When the (100) surface of PtNiSi2 (space group Pmn21) (3.5 Å film) is calculated with PBEsol, the work function is 4.7 eV. We ran PBE on a N atom occupying an O lattice site (next to 3 Mg and 1 Zn) in ordered Mg<sub>0.5</sub>Zn<sub>0.5</sub>O (space group P3m1) (1 in every 16 substituted) and found that its net spin moment of the cell is 1 μB and its largest spin moment on one atom is 0.440 μB. We ran optB86b-vdW on a nanosheet of Sn<sub>4</sub>TeS<sub>3</sub>Se<sub>4</sub> (space group P3m1) (number of layers: 2) and found that its calculated band gap is 0.6 eV. When a (100)-oriented slab of NiCu (roughly 8 Å in thickness, a {111} face of the cubic parent, outermost copper substituted with iron) is calculated with WC (remark: doubtful), the net moment is 1.0 μB per atom.